Calculated properties

Compound, Space group, Case, Theory, Remark, Result
monoclinic CdHgSSe, #8, "arsenic incorporated on the sulfur sublattice (AsS) (site 1 of 4), 1 in 8", hybrid DFT (HSE06), doubtful, net spin moment of the cell 0.000 μB; largest spin moment on one atom 0.000 μB
rhombohedral CdZn3Sn2O8, #166, "neutral zinc vacancy (VZn), 28-atom cell", DFT (r2SCAN), -, net spin moment of the cell 2 μB; largest spin moment on one atom 0.212 μB
rock-salt tantalum monocarbide, -, "iron incorporated on the tantalum sublattice (FeTa), 1 in 16", hybrid DFT (HSE06), doubtful, net spin moment of the cell 4.19 μB
Hf2ZrCr2N5, R-3m, "neutral Hf-on-Zr antisite, 40-atom cell", HISS, -, net spin moment of the cell 22.23 μB; largest spin moment on one atom 2.651 μB
tetragonal BTO, -, "neutral oxygen vacancy (VO) (next to 2 Ti), 30-atom cell", r²SCAN+rVV10, "doubtful: the moment doesn't fit the electron count, so bands are partly filled on this k-mesh", net spin moment of the cell 1.266 μB; largest spin moment on one atom 0.196 μB
hexagonal SrAuBi, #186, "neutral bismuth vacancy (VBi), 24-atom cell", DFT (LDA), doubtful, net spin moment of the cell 0.084 μB; largest spin moment on one atom 0.004 μB
triclinic Mo2SSeTe2, #1, "phosphorus incorporated on the selenium sublattice (PSe), 1 in 6", r²SCAN+rVV10, doubtful, net spin moment of the cell 0.500 μB; largest spin moment on one atom 0.054 μB
triclinic Gd2V2O7, #2, "neutral vanadium vacancy (Vac_V) (4-fold site), 44-atom cell", DFT (r2SCAN), not the ground state, net spin moment of the cell 59 μB; largest spin moment on one atom 6.759 μB